Simulation summary

Formula	Symmetry	Theory	Remark	Result
Ti2VO6 (titanium vanadium oxide)	P4_2/mnm, no. 136	r2SCAN+U	-	magnetic moment 0.00 μB per atom
Ta-Nb compound Ta2Nb9	C2/m, no. 12	r2SCAN meta-GGA	metallic, and in good metals electrons carry most of the heat	bulk over shear modulus 5.56; longitudinal sound speed 4.71 km/s; transverse sound speed 1.80 km/s; mean sound speed 2.04 km/s; Debye temperature 231 K; minimum lattice thermal conductivity 0.67 W/(m K)